We ran DFT-r2SCAN on Ti2CuAl3 [R-3m] and found that its maximum atomic magnetic moment μ_max is 0.73 Bohr magnetons, its μ_0M_s is 0.23 T, its magnitude of the spin polarization at the Fermi level is 41 % and its ferromagnetic stabilization energy relative to the lowest competing magnetic order is 13 meV per magnetic atom.